DFT results

With r2SCAN, we obtain for MgTa2Se4 in Pnnm a hole conductivity effective mass (directional harmonic mean) of 0.620 m_e, a Voigt–Reuss–Hill shear modulus of 51.34 GPa, an E_Hill of 127.6 GPa, a Voigt-Reuss-Hill Poisson ratio ν_VRH of 0.242, a speed of sound (longitudinal, polycrystalline) of 4.309 km s⁻¹ and a polycrystalline transverse sound velocity of 2.512 km s⁻¹.
With PBEsol, we obtain for In4Hf3O12 in P1 (remark: doubtful) a hole conductivity effective mass (directional harmonic mean) of 2.374 m_e.
Calculations on ZnBi2O4 in C2/m with r2SCAN yield a hole conductivity effective mass (directional harmonic mean) of 0.993 m_e.
With HSE06, we obtain for Li6Sn2SiF18 in P3 (remark: doubtful) a hole conductivity effective mass (directional harmonic mean) of 6.352 m_e.
Calculations on Ca2YAgSe4 in P2/m with MS-PBEl yield a hole conductivity effective mass (directional harmonic mean) of 0.582 m_e.
With PBEsol, we obtain for CsRb2LaF6 in C2/m (remark: doubtful) a hole conductivity effective mass (directional harmonic mean) of 2.792 m_e.
With HSE06, we obtain for Ba5SrS6 in C2/m a hole conductivity effective mass (directional harmonic mean) of 0.577 m_e.
With PBEsol, we obtain for Ca2ZnO3 in Cmc2_1 (remark: doubtful) a hole conductivity effective mass (directional harmonic mean) of 2.010 m_e.
With vdW-DF2, we obtain for K4InBr5 in I4/m a hole conductivity effective mass (directional harmonic mean) of 0.842 m_e.
Calculations on CsHg2TlTe3Se in P1 with PBEsol yield a hole conductivity effective mass (directional harmonic mean) of 0.759 m_e, a Voigt–Reuss–Hill shear modulus of 6.31 GPa, an E_Hill of 16.28 GPa, a maximum phonon frequency at Γ (simulation cell) of 217.1 1/cm, a median photon energy hν for optical transitions of 3.041 eV and an alloy formation enthalpy from the I222 parent compounds CsHg2TlTe4 and CsHg2TlSe4 of 3.796 meV per atom.
Calculations on MgCd4S3Se2 in R3m with r2SCAN yield a hole conductivity effective mass (directional harmonic mean) of 0.398 m_e.
Calculations on CaCuAuSiSe4 in C2 with PBEsol (remark: doubtful: the gap is so narrow that the bands may be inverted) yield a hole conductivity effective mass (directional harmonic mean) of 0.693 m_e.